Simulation summary

Calculations on Sc₂Nb₆AsP₃ [Amm2, No. 38] with PET-OMAD-S (machine-learned potential) yield a lowest zone-center optical phonon frequency (negative if imaginary) of 48.06 cm⁻¹.

With DFT-PBEsol, we obtain for Ba2TaSnO6 [P4/mmm] an average volume per atom of 14.4 Å³ per atom.

With rVV10, we obtain for NaLiNb₂S₄ [P-3m1, No. 164] a lowest zone-center optical phonon frequency (negative if imaginary) of 55.10 cm⁻¹.

Calculations on MnFeCo₄Ga₂ [R3m, No. 160] (ordering with R3m symmetry, 75% of pairs unlike) with DFT (r2SCAN) yield an electronic density of states near the Fermi level (within about 0.4 eV) of 0.628 states/eV per atom, a spin polarization near the Fermi level of -18.94 %, a largest local magnetic moment (spin contribution) of 3.224 Bohr magnetons and an energy per atom referenced to the R-3m-ordered phase with 100% unlike pairs of 20.40 meV per atom.

Calculations on SrCuTeO6 [P-31c] with SevenNet-l3i5 (machine-learned potential) yield a polycrystalline shear modulus in the Voigt-Reuss-Hill approximation of 36.06 GPa, an isotropic Young's modulus in the Voigt–Reuss–Hill (VRH) scheme of 95.01 GPa, an ω_max(Γ) of the simulation cell of 651.7 cm⁻¹, a relative energy E_rel (reference: P312 ordering) of -0.223 meV per atom, a Voigt-Reuss-Hill Poisson ratio ν_VRH of 0.318 and a longitudinal sound speed in the polycrystalline material of 5.230 km/s.

With rev-vdW-DF2, we obtain for TiPtO₄ [C2/m, No. 12] a reciprocal of the direction-averaged inverse hole effective mass of 1.832 m_e, an optical transition energy (median) of 5.108 eV and a total energy with respect to the Imm2 structure of 160.8 meV per atom.

Calculations on PtPd3Ge2 [P-6m2] (on the lattice of PtNi3Ge2) with DFT (r2SCAN) yield an electronic density of states near the Fermi level (within about 0.2 eV) of 0.356 states/eV per atom.

With PET-OMat-S (machine-learned potential), we obtain for RuCo₂IrRh₂Al₆ [Pmm2, No. 25] a formation energy of -0.84 eV atom⁻¹.